{"compound": "Mo26Sb", "space_group": "Im-3m", "method": "r²SCAN", "enthalpy of formation [eV/atom]": 0.02}
{"compound": "TaRh6In5", "space_group": "R3m", "method": "r²SCAN", "enthalpy of formation [eV/atom]": -0.38}